r²SCAN ΔSCF on r²SCAN+rVV10 geometries run on clean (110) surface of RuAl, surface Ru atom (bonded to 6 Al and 4 Ru, and to 2 C of the adsorbate; 0.2 Å above the adsorbate-free surface's top heavy atom) beside intact adsorbed CoCp2, θ = 1.00 nm⁻² (remark: its lab check passed, but had no case like this; partly dissociated, with a bond stretched by over 18%; may be in another magnetic state; at best metastable, as a reacted form is lower) finished: Ru 3d5/2 binding energy shift relative to the substrate peak = 0.34 eV, Ru 3d5/2 core-level shift excluding final-state screening, relative to the same line of the substrate = 0.33 eV, final-state term of ΔE_B(Ru 3d5/2) relative to the substrate peak = 0.01 eV
r²SCAN ΔSCF on r²SCAN+rVV10 geometries run on clean (100) surface of TiN, Ru atom (bonded to 8 C) of intact adsorbed RuCpEt(CO)2, θ = 0.86 nm⁻² (remark: not checked against measurements; less sure for a transition metal in a compound) finished: core-level Ru 3d5/2 binding-energy shift (relative to Ru bonded to 8 C in gaseous RuCpEt(CO)2, after adding the adsorbate-free surface's work function) = -3.40 eV, initial-state part of the Ru 3d5/2 shift (relative to Ru bonded to 8 C in gaseous RuCpEt(CO)2, after adding the adsorbate-free surface's work function) = -0.88 eV, final-state (screening) part of the Ru 3d5/2 shift (relative to Ru bonded to 8 C in gaseous RuCpEt(CO)2, after adding the adsorbate-free surface's work function) = -2.52 eV
PBEsol ΔSCF on r²SCAN+rVV10 geometries run on bare, distorted (100) surface of cubic TaN, Ru atom (bonded to 7 C, and to Ta of the surface) of intact adsorbed Ru(EtCp)2, θ = 0.65 nm⁻² (remark: not checked against measurements; the thin slab distorts; the surface is metastable, as it has a lower form; a lower magnetic state wasn't used; partly dissociated, with a bond stretched by over 18%; the slab is probably too thin, so it may be 0.4 eV off; a bond of the surface opens; less sure for a transition metal in a compound) finished: core-level Ru 3d5/2 binding-energy shift (relative to Ru bonded to 10 C in gaseous Ru(EtCp)2, after adding the adsorbate-free surface's work function) = -2.50 eV
PBEsol ΔSCF on r²SCAN+rVV10 geometries run on Si(110) with a full monolayer of H, one bound to each top Si atom, Ru atom (bonded to 4 O) of intact adsorbed RuO4, θ = 0.80 nm⁻² (remark: not checked against measurements; at best metastable, as a reacted form is lower; a bond of the surface opens; less sure, as electrons probably drifted into a level that the hole pulls down; less sure for a transition metal in a compound) finished: shift in Ru 3d5/2 core ionisation energy relative to ruthenium attached to 4 O in RuO4 gas = -6.63 eV
PBEsol ΔSCF on r²SCAN+rVV10 geometries run on adsorbate-free Ru (0001) facet, Ru atom (bonded to 5 O, and to 2 Ru of the surface) of intact adsorbed Ru(acac)3, θ = 0.63 nm⁻² (remark: not checked against measurements; partly dissociated, with a bond stretched by over 18%; less sure for a transition metal in a compound) finished: core-level Ru 3d5/2 binding-energy shift (relative to Ru bonded to 10 C in gaseous RuCp2, after adding the adsorbate-free surface's work function) = 0.00 eV
r²SCAN ΔSCF on r²SCAN+rVV10 geometries run on bare Ge(100), with buckled dimers (p(2×2)), Ru atom (bonded to 7 C, and to 3 Ge of the surface) of intact adsorbed Ru(EtCp)2, coverage 0.78 per nm² (remark: not checked against measurements; partly dissociated, with a bond stretched by over 18%; less sure for a transition metal in a compound) finished: core-level Ru 3d5/2 binding-energy shift (relative to Ru bonded to 10 C in gaseous Ru(EtCp)2) = -0.23 eV, initial-state part of the Ru 3d5/2 shift (relative to Ru bonded to 10 C in gaseous Ru(EtCp)2) = 2.22 eV, final-state (screening) part of the Ru 3d5/2 shift (relative to Ru bonded to 10 C in gaseous Ru(EtCp)2) = -2.45 eV